Simulation summary

theta-aluminum(III) oxide, hafnium replacing aluminum, charge 0, spin 1/2, on the Al site with 6 O at a mean 1.93 Å, about Cs symmetry, nucleus: O with 3 Al at 1.75 to 1.88 Å, 3.43 Å from the atom with the most spin by HSE06 => principal ¹⁷O hyperfine value (smallest in size) -26.4 MHz, principal ¹⁷O hyperfine value (middle in size) -26.5 MHz, principal ¹⁷O hyperfine value (largest in size) -34.5 MHz, core-polarization part of the isotropic ¹⁷O hyperfine coupling 1.50 MHz
non-crystalline In-Ga oxide of metal composition In:Ga = 1:2, O atom (bonded to 3 Ga; 3.88 Å from the defect) at interstitial H (charge -1; as H on metal; nearest metals Ga at 1.6 Å, Ga at 2.0 Å, Ga at 2.9 Å, Ga at 3.0 Å and In at 3.1 Å) by HSE06 on r2SCAN geometries (remark: such values missed their lab check; a learned potential made the glass; usually not the lowest form at this charge) => quadrupole coupling C_Q of ¹⁷O 6.68 MHz
Si-N bond-breaking reaction in wet etching of silicon nitride (modeled as a Si(NHSiH3)2(NH2)-NHSiH3 cluster) by aqueous HF2⁻ with NH4⁺, 3 further explicit waters, etchant at 1 mol/L, its parts already together, associative path by PBE0-D3(BJ)/SMD//B3LYP-D4 (remark: this method missed its lab check; the change with temperature is unreliable; probably overstates the barrier, as another protonated group would leave first; ωB97M-V's Si-N barriers are far below those from measured etch rates) => log10 of the Eyring rate per bond in s⁻¹ (80 °C, 1 mol/L of preassociated etchant) 6.4
non-crystalline In-Zn oxide of metal composition In:Zn = 5:1, O atom (bonded to 4 In; 2.95 Å from the defect) at an O vacancy holding one H (charge +1; as H on metal; the missing O was bonded to 2 In and 1 Zn; nearest metals Zn at 1.9 Å, In at 2.2 Å, In at 2.5 Å, Zn at 3.2 Å and In at 3.2 Å) by r2SCAN (remark: not checked against measurements; a learned potential made the glass; without the cell's charged background, about 0.2 eV higher per unit of positive charge; with the core hole its sign may differ) => initial-state O 1s binding-energy shift (relative to its element's mean in the defect-free film) 0.23 eV, initial-state O 1s binding-energy shift (relative to the same atom without the defect) 0.06 eV
one adsorbed Ni atom on an Ir(110) substrate by transition-state theory on RPBE with PBEsol's prefactor (remark: the same calculation in r2SCAN+rVV10 missed its lab check on barriers) => rate per path of hopping in the easiest direction (25 °C) 15 s⁻¹, rate per path of hopping in the easiest direction (100 °C) 2600 s⁻¹, rate per path of hopping in the easiest direction (250 °C) 910000 s⁻¹, rate per path of hopping in the easiest direction (400 °C) 2.3e+07 s⁻¹
amorphous phase of In-Ga-Zn-O with 2:3:1 cation stoichiometry, O atom (bonded to 2 Ga and 2 Zn; to 1 In, 2 Ga and 1 Zn without the defect; 3.40 Å from the defect) at an O vacancy (charge 0; the missing O was bonded to 2 In, 1 Ga and 1 Zn; nearest metals In at 1.9 Å, Ga at 2.2 Å, Zn at 2.4 Å, In at 2.8 Å and Ga at 3.5 Å) by HSE06 on r2SCAN geometries (remark: such values missed their lab check; a learned potential made the glass) => quadrupole coupling C_Q of ¹⁷O 3.99 MHz
N on O's site with added H near the interface of amorphous SiO2 on amorphous InGaZnO4, 6.5 Å into the amorphous InGaZnO4 from interface 1 by r2SCAN (remark: one site in one model; the passivant doesn't stay bonded at the defect; includes a wider rearrangement of the stack; an unsure charge correction; not checked against measurements) => binding energy (positive if bound) relative to a free H atom (charge +2 before and after) 3.19 eV
the fourth transition state in the aqueous cleavage of the Ge-N bond of GeF3-NH2 (a cluster model of the oxidised surface of a nitride of Ge) by HF with H3O⁺, 3 further explicit waters, etchant at 1 mol/L, its parts already together, associative path; at this point: Ge-N breaks and H transfer by ωB97M-V/SMD//B3LYP-D4 => Ge-N Wiberg bond order (bond to the leaving group) 0.14, intrinsic atomic orbital charge on the central Ge 1.91 e, intrinsic atomic orbital charge on the leaving N -0.83 e
amorphous GeSe2, reaction Se-Se + H2 → Se-H + H-Se of one molecule with one Se-Se bond, at one 2.41 Å bond picked for a low transition state, with the attacked Se bonded to 1 Ge and 1 Se, and the leaving Se to 1 Se and 1 Ge at an angle of 96° to the bond, in the product by r2SCAN+rVV10 (remark: a learned potential made the glass; other bonds change too) => distance from the attacked Se to the leaving Se 3.86 Å, distance from the attacked Se to the molecule's attacking H 1.49 Å, distance from the molecule's attacking H to the transferred H 3.19 Å, distance from the leaving Se to the transferred H 1.48 Å
N substituting for O near the SiO2/Al0.25Ga0.75N interfaces on both polar faces, 1.1 Å into the amorphous SiO2 from interface 1, the metal face, (0001), of Al0.25Ga0.75N against SiO2, at a site bonded to 1 Al + 1 Si by HSE06 (remark: one site in one model; this method missed its lab check) => effective correlation energy U (charge +2) 0.81 eV, effective correlation energy U (charge +1) 1.04 eV, effective correlation energy U (charge 0) 0.97 eV
uncoated GaN(10-10) substrate, ordered monolayer of the sulfonic acid C10H5F17O3S (R-SO3H → RSO3* + H*, R = 1H,1H,2H,2H-perfluorodecyl, H* on a surface anion), 2.03 molecules per nm², 1 per cell by optB88-vdW on rev-vdW-DF2 geometries (remark: not checked against measurements) => reaction energy per molecule (from the uncoated surface and the gas, negative if favourable) -5.04 eV
RuCl4 + H2O2 → Ru(OOH)Cl3 + HCl protolysis transition state in the gas phase, singlet path by ωB97X-D3(BJ) (remark: spin-contaminated) => magnitude of the imaginary frequency 910 cm-1, total Hirshfeld charge on the first reactant's atoms -0.14 e, magnitude of the net spin population on the first reactant's atoms 0.00
pristine Ru(0001) slab, band of the antisymmetric deformation of CH3 bonded to Ru and Si (the lower in wavenumber of 2 such; 2 modes per cell) at the reacting site after the step SiHMe3 → SiMe3* + H*, 1.0 nm² cell by rev-vdW-DF2 (remark: not checked against measurements; the product may have lower forms) => infrared intensity (per cell, field normal to the surface) 1.8 km/mol
non-crystalline In-Ga oxide of metal composition In:Ga = 2:1, In atom (bonded to 6 O at 2.11 to 2.27 Å), defect-free, quenched sample 7 by LAK on r2SCAN geometries (remark: such values missed their lab check, which had only other elements; a learned potential made the glass) => quadrupole coupling C_Q of ¹¹⁵In -135 MHz
gas-phase reaction RhCl3 + PH3 → Rh(PH2)Cl2 + HCl by PW6B95-D3(BJ)//ωB97X-D3(BJ) (remark: the same calculation in ωB97M-V missed its lab check on activation energies; the saddle lies below the separated products; a ground state's spin is unsure) => activation enthalpy at 298 K (from separated reactants, singlet path) -84.6 kJ/mol
SiO2/Si0.75Ge0.25(001) interface with the Si0.75Ge0.25 strained to Si, Si dangling bond (backed by two Si and one Ge, a centre of the Pb family) with Al in place of the Si near the interface, 0.9 Å into the Si0.75Ge0.25 from interface 1 by HSE06 (remark: one site in one model; shallow levels aren't counted) => stable charge across the gap of Si0.75Ge0.25 0.00 e
HfZrO4 (Pc), La on Hf's site next to a vacancy of O, polar orthorhombic phase, Hf and Zr in alternate (001) planes, charge +2, spin 1/2, on the O site with 2 Hf and 1 Zr at a mean 2.11 Å, about C1 symmetry, nucleus: Zr with 7 O at 2.03 to 2.28 Å, 2.28 Å from the atom with the most spin by HSE06 (remark: the defect's images may have set the spin's place; the isotropic part is numerically unsure by about 3 MHz; the isotropic part lacks core polarization) => principal ⁹¹Zr hyperfine value (smallest in size) 4.11 MHz, principal ⁹¹Zr hyperfine value (middle in size) 5.43 MHz, principal ⁹¹Zr hyperfine value (largest in size) 5.89 MHz
Al2O3/Si(001) interface with a nearby oxygen vacancy, 2.8 Å into the amorphous Al2O3 from interface 1, the upper (001) face of Si against Al2O3, total charge 0, reaction: the O vacancy + H2 → 2 H on its cations by HISS (remark: one path at one site in one model; not checked against measurements) => forward barrier 0.82 eV, reverse barrier 2.09 eV, reaction energy (final less initial state) -1.27 eV
clean diamond C(100)(2×1), symmetric-dimer reconstruction, Si atom (in Cl3Si; bonded to 3 Cl, and to C of the surface) of reacted SiCl4 (split into Cl3Si (on C) and Cl (on C)), coverage 0.99 per nm² by HSE06 ΔSCF on r2SCAN+rVV10 geometries (remark: not checked against measurements; other products may be lower) => core-level Si 2p3/2 binding-energy shift (relative to Si bonded to 4 Cl in gaseous SiCl4) -1.81 eV
non-crystalline Ga-Zn oxide of metal composition Ga:Zn = 2:1, Zn atom (bonded to 4 O; 3.31 Å from the defect) at interstitial H (charge -1; as a hydroxyl; nearest metals Ga at 2.4 Å, Zn at 2.6 Å, Zn at 2.7 Å, Zn at 3.1 Å and Ga at 3.2 Å) by r2SCAN (remark: such values missed their lab check; a learned potential made the glass; metals trap two of the electrons) => quadrupole coupling C_Q of ⁶⁷Zn -30.0 MHz, field-gradient asymmetry η 0.36
aluminium nitride, silver replacing aluminum, net spin 2 μB at charge 0 and 1 μB at charge -1 by DD-r2SCAN (remark: such barriers missed their lab check, and real ones can be far lower) => Marcus capture barrier (hole capture at charge -1) 1.28 eV
Si–H bond cleavage in SiH2(OH)-H by HF2⁻ in aqueous solution, 3 further explicit waters, etchant at 1 mol/L, associative path by ωB97M-V/C-PCM//B3LYP-D4 (remark: this method missed its lab check) => Gibbs energy of the reactant complex relative to the separated reactants (25 °C) 21.4 kJ/mol, Gibbs energy of the first transition state relative to the separated reactants (Si-F forms, 25 °C) 44.6 kJ/mol, Gibbs energy of the intermediate relative to the separated reactants (adduct, 25 °C) 23.5 kJ/mol, Gibbs energy of the second transition state relative to the separated reactants (Si-H breaks and H transfer, 25 °C) 52.2 kJ/mol, Gibbs energy of the product complex relative to the separated reactants (25 °C) -93.3 kJ/mol
rutile titanium(IV) oxide (P4_2/mnm), magnesium replacing titanium, net spin 0 μB at charge 0 and 1 μB at charge -1, in a metastable form at charge -1 by DD-r2SCAN (remark: the same atoms are lower as another defect; one charge is never the lowest (negative U); depends on the cell's size; such values missed their lab check) => relaxation energy (charge 0, from the geometry of charge -1) 0.89 eV, Huang Rhys factor (charge 0, from the geometry of charge -1) 17, effective phonon energy (charge 0, along the 0/-1 configuration coordinate) 45 meV, effective phonon energy (charge -1, along the 0/-1 configuration coordinate) 39 meV
Ta2N (P-3m1), free-standing 0.82 nm diameter [10-10] nanowire, 21 atoms per repeat, as Ta14N7, 300 K, current along the wire by r2SCAN (remark: not checked against measurements; magnetic here, unlike the bulk, perhaps spuriously; another spin state competes) => ballistic conductance (Fermi level shifted by -0.2 eV) 1.94 G₀, ballistic conductance (Fermi level shifted by -0.1 eV) 1.81 G₀, ballistic conductance (Fermi level shifted by +0.1 eV) 1.12 G₀, ballistic conductance (Fermi level shifted by +0.2 eV) 1.85 G₀
amorphous phase of In-Ga-Zn-O with 1:1:2 cation stoichiometry, In atom (bonded to 5 O at 2.10 to 2.16 Å), defect-free, quenched sample 7 by r2SCAN with semicore states (remark: such values missed their lab check, which had only other elements; a learned potential made the glass) => quadrupole coupling C_Q of ¹¹⁵In 217 MHz
gold interstitial in amorphous SiO2, charge +3, Fermi level at mid-gap, mean over cells' lowest sites by PBEsol on r2SCAN geometries (remark: not checked against measurements; a learned potential made the glass; charge or spin leaves the guest in some cells; an electronic state is unsure) => solution energy (against bulk Au) 10.80 eV, solution energy (against a free Au atom) 7.06 eV
bare Au(111), ordered monolayer of the phosphonic acid C10H6F17O3P (R-PO(OH)2 → RPO3* + H2, R = 1H,1H,2H,2H-perfluorodecyl), 3.43 molecules per nm², 1 per cell by rev-vdW-DF2 (remark: this kind of calculation missed its lab check; such tilts were far too large; without the herringbone reconstruction) => tilt of the tails from the surface normal 31 degrees
hydroxylated (110) face of rutile SnO2 with 4.7 terminal OH and 4.7 bridging OH per nm², reaction O-GaCl2* + H2O → O-GaCl(OH)* + HCl (co-reactant's ligand exchange; following O-H* + GaCl3 → O-GaCl2* + HCl; the grafted Ga is bonded to one O and one OH of the surface), 1.29 nm² cell by r2SCAN+rVV10 (remark: this method missed its lab check on barriers; sensitive to the slab's thickness) => activation barrier (from the adsorbed state) 0.94 eV, transition-state energy (relative to the separated reactants) 0.14 eV, reverse barrier (from the adsorbed products) 0.04 eV, overall barrier (largest rise from any state to a later one, desorption included) 1.19 eV
fluorinated (001) surface of monoclinic HfO2 with a bridging F coverage of 7.6 nm⁻², surface Hf atom (bonded to 4 O and 2 F, and to F of the adsorbate; 0.8 Å below the adsorbate-free surface's top heavy atom) beside reacted NF3 (split into NO (with O from the slab, with no bond to the surface) and 3 × F (on Hf)), coverage 0.95 per nm² by HSE06 ΔSCF on r2SCAN+rVV10 geometries (remark: its lab check passed, but had no case like this; one of several forms of this termination; the surface is metastable, as it has a lower form; its calibration, in a metal, may not carry over; other products may be lower; less sure for a transition metal in a compound) => core-level Hf 4f7/2 binding energy (from the vacuum level of the adsorbate-free surface, calibrated to one measured line) 22.64 eV
molybdenum monophosphide (P-6m2), free-standing [0001] nanowire (d = 1.18 nm), 24 atoms per repeat, as Mo12P12, 300 K, current along the wire by r2SCAN (remark: not checked against measurements; magnetic here, unlike the bulk, perhaps spuriously; functionals differ widely on its moments; another spin state competes; another spin state is nearly tied, and may conduct very differently) => ballistic conductance (Fermi level shifted by -0.2 eV) 8.86 G₀, ballistic conductance (Fermi level shifted by -0.1 eV) 7.29 G₀, ballistic conductance (Fermi level shifted by +0.1 eV) 9.64 G₀, ballistic conductance (Fermi level shifted by +0.2 eV) 8.29 G₀
bare RuAl(110), C atom (bonded to 3 H and Al, and to Ru of the surface) of intact adsorbed AlMe2(OiPr), coverage 1.00 per nm² by PBEsol ΔSCF on r2SCAN+rVV10 geometries (remark: not checked against measurements; at best metastable, as a reacted form is lower) => core-level C 1s binding-energy shift (relative to C bonded to 3 H and Al in gaseous AlMe2(OiPr), 1.95 Å from its heavy neighbour, after adding the adsorbate-free surface's work function) -1.15 eV
reaction Si2Cl6* → 2 SiCl3* on Si-terminated IrSi(011) (axes b < a < c) precovered with 5.1 F per nm², 1.57 nm² cell by harmonic transition-state theory on RPBE//rev-vdW-DF2 (remark: only an estimate, as no saddle converged; may be too fast, as any rise to the separated fragments isn't counted; the reactant is unbound in this method, so this means little) => log10 of the forward rate constant in s⁻¹ (200 °C) -19.0, log10 of the forward rate constant in s⁻¹ (300 °C) -13.4, log10 of the forward rate constant in s⁻¹ (400 °C) -9.5